Task: estimate the MACE-MPA-0 (machine-learned potential) result for KAuPSe3 (C2/m) (+2.4% strain along [100], no Poisson relaxation).
Answer: energy relative to the unstrained cell 1.145 meV/atom and uniaxial stress, positive in tension 0.484 GPa

Task: estimate the PBEsol result for a sheet of SnMgSSe (remark: without LO-TO splitting).
Answer: highest zone-center phonon frequency 446 cm⁻¹